1. 4L-WSe₂ in the AbA-BcB-AbA-BcB configuration, sites lettered from the bottom, anions in capitals, in an applied vertical field D/ε0, positive upward, atoms held fixed, steps are vacuum above minus below, without the applied field's own drop: r2SCAN+rVV10 (remark: not checked against measurements) electrostatic potential step at 2 V/nm 4392.1 mV
2. 3-monolayer MoSe₂ film with AbA–BcB–CaC stacking order, sites lettered from the bottom, anions in capitals, in an applied vertical field D/ε0, positive upward, atoms held fixed, steps are vacuum above minus below, without the applied field's own drop: DFT-LDA (remark: not checked against measurements) electrostatic potential step at 2 V/nm 3246.5 mV
3. parallel-stacked WS₂-on-MoS₂ heterobilayer in the AbA BcB configuration, sites lettered from the bottom, anions in capitals, strained to a common lattice, in an applied vertical field D/ε0, positive upward, atoms held fixed, steps are vacuum above minus below, without the applied field's own drop: DFT-LDA (remark: not checked against measurements) electrostatic potential step at 2 V/nm 2029.3 mV
4. parallel-stacked MoSe₂-on-WSe₂ heterobilayer in the AbA BcB configuration, sites lettered from the bottom, anions in capitals, strained to a common lattice, in an applied vertical field D/ε0, positive upward, atoms held fixed, steps are vacuum above minus below, without the applied field's own drop: rev-vdW-DF2 (remark: not checked against measurements) electrostatic potential step at 2 V/nm 2176.5 mV
5. 3-layer H-phase MoTe₂ with the stacking sequence AbA-CaC-AbA, sites lettered from the bottom, anions in capitals, in an applied vertical field D/ε0, positive upward, atoms held fixed, steps are vacuum above minus below, without the applied field's own drop: r2SCAN+rVV10 (remark: not checked against measurements) electrostatic potential step at 2 V/nm 3776.7 mV